[transition-state theory on r²SCAN+rVV10 (no better than guessing on published processes)] pristine Ru(0001) against a methylated amorphous SiO₂ model of SiOCH bearing 2.8 Si-CH₃ and 1.4 OH groups per nm², initial uptake of bis(ethylcyclopentadienyl)ruthenium after the inhibitor CF3COOH (100 Pa; a full layer wherever it stays), under 10 Pa of precursor (remark: this method missed its lab check on sticking probabilities; first steps on ideal surfaces, not a film's selectivity; one patch of a glass that a learned potential made; the limits are for a further step that takes 1 s or no time; the slab may have a lower form; this approach missed its lab check on selectivity): lower limit of log10 of the uptake rate on Ru(0001) over that on SiOCH (150 °C) = -24.6, upper limit of log10 of the uptake rate on Ru(0001) over that on SiOCH (150 °C) = -20.6